Task: estimate the r2SCAN result for AuLi₂Ge (space group F-43m).
Answer: density 7.99 g/cm³, energy above competing phases -42 meV/atom, cohesive energy 3.11 eV/atom and states at Fermi level 0.25 per eV per atom

Task: estimate the PBE result for FeBr₃ (space group R-3).
Answer: volume 32 Å³ per atom

Task: estimate the r2SCAN+U result for HfCoF₆ (space group P-1).
Answer: density 6.52 g/cm³ and energy above competing phases 34 meV/atom

Task: estimate the r2SCAN result for spinel V₂MgO₄ (space group Fd-3m).
Answer: gain of a non-collinear order over the lowest collinear one 0.0 meV per magnetic atom, gain of a non-collinear order with the crystal held 0.0 meV per magnetic atom, gain of a non-coplanar order over the lowest flat or collinear one 0.0 meV per magnetic atom, gain of the lowest order found, collinear or not, over the try's own 0.0 meV per magnetic atom, net moment per magnetic atom with spins free to turn 0.00 μB and magnetisation with spins free to turn 0.00 T

Task: estimate the HSEsol result for BiLiSe₂ (space group R-3m).
Answer: volume 23 Å³ per atom

Task: estimate the r2SCAN result for Ir₃Ti₂Hf₃ (space group P6₃/mcm).
Answer: energy of formation -0.9 eV per atom

Task: estimate the r2SCAN+U result for WCrCl₆ (space group P-31m).
Answer: energy of formation -1.2 eV per atom

Q: What does HSE06 give for AuKO₂ (space group Cmcm)?
A: The calculated band gap is 3.2 eV.